Computed values

formula	symmetry	functional	result
ScZrV2P2	I4mm	AM05	density of states within about 0.2 eV of the Fermi energy 0.415 states/eV per atom
AlZn3Sr2	No. 8	PET-MAD-S 1.6 (machine-learned potential)	bulk modulus 39 GPa